Simulation summary

Task: estimate the PBEsol (partly with r2SCAN force constants) + T-matrix result for a Sn(P) center in zinc-blende indium phosphide (defect charge of -1) (remark: not checked against measurements; the defect's scattering is probably a little low; a charged defect's resonance can depend on the cell's size).
Answer: ν_res, lowest resonant scattering frequency of phonons, sharp or broad, from phase shifts 1.4 THz

Task: estimate the HSE06 (partly with r2SCAN force constants) + T-matrix result for a Ti(Si) center in β-silicon nitride (charge state q = 0) (remark: not checked against measurements; this method makes the pure crystal's conductivity far too high).
Answer: ν_res, lowest resonant scattering frequency of phonons, sharp or broad, from phase shifts 6.6 THz

Q: What does HSE06 (partly with r2SCAN force constants) + T-matrix give for a Si(C) center in cubic diamond (carbon) (charge state q = 0) (remark: not checked against measurements)?
A: The ν_res, lowest resonant scattering frequency of phonons, sharp or broad, from phase shifts is 14 THz.

Q: What does PBEsol (partly with r2SCAN force constants) + T-matrix give for a Feᵢ center in zinc-blende aluminum antimonide (neutral defect with 2 unpaired electrons) (remark: not checked against measurements; leaves out scattering by the defect's spin or reorientation)?
A: The ν_res, lowest resonant scattering frequency of phonons, sharp or broad, from phase shifts is 2.9 THz.

Q: What does r2SCAN + T-matrix give for a Hf(Ga) center in corundum-type gallium oxide (defect charge of +1) (remark: not checked against measurements; the defect's scattering is probably a little low; a charged defect's resonance can depend on the cell's size)?
A: The ν_res, lowest resonant scattering frequency of phonons, sharp or broad, from phase shifts is 3.2 THz.

Task: estimate the HSE06 (partly with r2SCAN force constants) + T-matrix result for a Na(Al) center in wurtzite aluminum nitride (defect charge of -2) (remark: not checked against measurements; the defect's scattering is probably a little low; a charged defect's resonance can depend on the cell's size).
Answer: ν_res, lowest resonant scattering frequency of phonons, sharp or broad, from phase shifts 5.4 THz

Task: estimate the HSE06 (partly with r2SCAN force constants) + T-matrix result for a Cu(C) center in 3C-silicon carbide (F-43m) (charge state +2, 1 unpaired electron) (remark: not checked against measurements; the defect's scattering is probably a little low; a charged defect's resonance can depend on the cell's size; leaves out scattering by the defect's spin or reorientation; rough, as its electronic state depends on the k-points).
Answer: ν_res, lowest resonant scattering frequency of phonons, sharp or broad, from phase shifts 2.5 THz

Task: estimate the r2SCAN + T-matrix result for a Cuᵢ center in zinc-blende boron nitride (defect charge of +1) (remark: not checked against measurements; the defect's scattering is probably a little low; a charged defect's resonance can depend on the cell's size).
Answer: ν_res, lowest resonant scattering frequency of phonons, sharp or broad, from phase shifts 2.3 THz

Q: What does HSE06 (partly with r2SCAN force constants) + T-matrix give for As on P's site in zinc-blende BP (F-43m) (neutral) (remark: not checked against measurements)?
A: The ν_res, lowest resonant scattering frequency of phonons, sharp or broad, from phase shifts is 6.3 THz.

Q: What does r2SCAN + T-matrix give for H on O's site in bixbyite In2O3 (Ia-3) (charge +1) (remark: not checked against measurements; the defect's scattering is probably a little low; a charged defect's resonance can depend on the cell's size; rough, as an atom is too loosely held to be harmonic)?
A: The ν_res, lowest resonant scattering frequency of phonons, sharp or broad, from phase shifts is 2.0 THz.

Task: estimate the HSE06 (partly with r2SCAN force constants) + T-matrix result for a N(O) center in B1 magnesium oxide (charge state +1, 2 unpaired electrons) (remark: not checked against measurements; the defect's scattering is probably a little low; a charged defect's resonance can depend on the cell's size; leaves out scattering by the defect's spin or reorientation).
Answer: ν_res, lowest resonant scattering frequency of phonons, sharp or broad, from phase shifts 10 THz

Task: estimate the r2SCAN + T-matrix result for Zr on B's site in cubic BAs (F-43m) (charge +1, Zr relaxed off the site) (remark: not checked against measurements).
Answer: ν_res, lowest resonant scattering frequency of phonons, sharp or broad, from phase shifts 3.3 THz

Task: estimate the HSE06 (partly with r2SCAN force constants) + T-matrix result for a Re(Al) center in sapphire (alumina) (charge state +1, 3 unpaired electrons) (remark: not checked against measurements; the defect's scattering is probably a little low; a charged defect's resonance can depend on the cell's size; leaves out scattering by the defect's spin or reorientation).
Answer: ν_res, lowest resonant scattering frequency of phonons, sharp or broad, from phase shifts 4.3 THz

Q: What does HSE06 (partly with r2SCAN force constants) + T-matrix give for a S(O) center in wurtzite beryllium oxide (charge state q = 0) (remark: not checked against measurements)?
A: The ν_res, lowest resonant scattering frequency of phonons, sharp or broad, from phase shifts is 9.0 THz.

Task: estimate the r2SCAN + T-matrix result for interstitial Pt in diamond cubic Si (Fd-3m) (neutral) (remark: not checked against measurements; rough, as an atom is too loosely held to be harmonic).
Answer: ν_res, lowest resonant scattering frequency of phonons, sharp or broad, from phase shifts 0.47 THz

Q: What does r2SCAN + T-matrix give for a C(Ge) center in germanium-I (charge state q = 0) (remark: not checked against measurements)?
A: The ν_res, lowest resonant scattering frequency of phonons, sharp or broad, from phase shifts is 3.8 THz.

Task: estimate the HSE06 (partly with r2SCAN force constants) + T-matrix result for Pb on Zn's site in ZnInGaO4 (R3m) (ordered model, charge +2) (remark: not checked against measurements; the defect's scattering is probably a little low; a charged defect's resonance can depend on the cell's size; the real, disordered material conducts heat much less well).
Answer: ν_res, lowest resonant scattering frequency of phonons, sharp or broad, from phase shifts 2.2 THz

Task: estimate the HSE06 (partly with r2SCAN force constants) + T-matrix result for a Sb(Al) center in B3 aluminum arsenide (charge state q = 0) (remark: not checked against measurements; from a small supercell, whose images affect the defect strongly; the force constants are rough).
Answer: ν_res, lowest resonant scattering frequency of phonons, sharp or broad, from phase shifts 1.3 THz

Q: What does HSE06 (partly with r2SCAN force constants) + T-matrix give for an O(Te) center in cubic zinc telluride (neutral, O relaxed off-center) (remark: not checked against measurements)?
A: The ν_res, lowest resonant scattering frequency of phonons, sharp or broad, from phase shifts is 2.4 THz.

Q: What does r2SCAN + T-matrix give for F on O's site in monoclinic ZrO2 (P21/c) (threefold O site, charge +1) (remark: not checked against measurements; the defect's scattering is probably a little low; a charged defect's resonance can depend on the cell's size; the host's anharmonic force constants fit less well than usual)?
A: The ν_res, lowest resonant scattering frequency of phonons, sharp or broad, from phase shifts is 9.7 THz.

Q: What does r2SCAN + T-matrix give for phosphorus vacancies in cubic aluminum phosphide (defect charge of +1) (remark: not checked against measurements; the defect's scattering is probably a little low; a charged defect's resonance can depend on the cell's size; a lower structure may have been missed; this charge state may not be the stable one; rough, as an atom is too loosely held to be harmonic)?
A: The ν_res, lowest resonant scattering frequency of phonons, sharp or broad, from phase shifts is 2.1 THz.

Q: What does HSE06 (partly with r2SCAN force constants) + T-matrix give for Pb on Si's site in zinc-blende GeSi (F-43m) (ordered model, neutral) (remark: not checked against measurements; the real, disordered material conducts heat much less well)?
A: The ν_res, lowest resonant scattering frequency of phonons, sharp or broad, from phase shifts is 1.7 THz.

Q: What does r2SCAN + T-matrix give for interstitial Pt in zinc-blende GaAs (F-43m) (neutral) (remark: not checked against measurements; rough, as an atom is too loosely held to be harmonic)?
A: The ν_res, lowest resonant scattering frequency of phonons, sharp or broad, from phase shifts is 0.52 THz.

Q: What does PBEsol (partly with r2SCAN force constants) + T-matrix give for a Hf(Zn) center in B4 zinc oxide (defect charge of +2) (remark: not checked against measurements; the defect's scattering is probably a little low; a charged defect's resonance can depend on the cell's size; the change in the bonds probably reaches beyond the atoms calculated)?
A: The ν_res, lowest resonant scattering frequency of phonons, sharp or broad, from phase shifts is 1.5 THz.